Simulation summary

Calculations on the defect pair formed by two off-centre C-on-Ni substitutionals in nickel monoaluminide in Pm3̄m (CsCl type structure, 108-site supercell, 1.39 Å apart, on lattice sites 2.86 Å apart, sharing 2 host neighbours, one C beside 1 Ni and 4 Al, one C beside 4 Al) with RPBE on rescaled r2SCAN geometries (remark: not checked against measurements; the lone C has another site of nearly the same energy; may include binding to the vacancy beside C) yield an E_bind (> 0 attractive, < 0 repulsive) of 1.400 eV.
With r2SCAN+rVV10, we obtain for free-standing monolayer 1H-MoS₂ with a 21.8°, S-S-bonded 5-7 tilt boundary and one adsorbed W atom (remark: this method missed its lab check) a binding energy at the most stable site, relative to the free atom (positive = bound) of 9.15 eV, a lowest-energy-site energy with respect to bulk tungsten of -0.79 eV and an energy relative to an adatom on the pristine sheet at its deepest site of -7.22 eV.
Calculations on Ca adatom on a free-standing graphene sheet with a C monovacancy edged by 3 N dopants, one on each rim site with HSE06+rVV10 on r2SCAN+rVV10 geometries (remark: the same calculation in r2SCAN+rVV10 missed its lab check) yield a binding energy at the most stable site, relative to the free atom (positive = bound) of 4.92 eV, an ETS (through-sheet penetration, free atom = 0) of 0.79 eV, an energy relative to an adatom on the pristine sheet at its deepest site of -4.01 eV and an energy relative to an adatom on the pristine sheet at the transition state for passing through of 1.69 eV.
Calculations on the substitutional Ru-Cl pair (both on Cu sites) in copper in Fm3̄m (108-site supercell, 2.38 Å apart, on lattice sites 2.53 Å apart, sharing 4 host neighbours) with r2SCAN (remark: this method missed its lab check on indium's pairs in Cu and Ag; the interaction reaches far, so further shells and periodic images may matter) yield an E_bind (> 0 attractive, < 0 repulsive) of -0.004 eV.